manganese aluminum silicide (Mn2Al3Si2) [#8], (010) facet, 6.0 Å film; r2SCAN meta-GGA (remark: doubtful); net moment 0.32 μB/atom
indium hafnium tin oxide (In4Hf2SnO12) [#1]; DFT (PBEsol); median energy of the optical transitions 7.931 eV; energy of mixing from In4Sn3O12 and In4Hf3O12 in the P1 structure 8.873 meV/atom